Within r²SCAN, HfTaNbC3 [Imm2] is found to have a net magnetic moment μ of 0.0 μB per atom.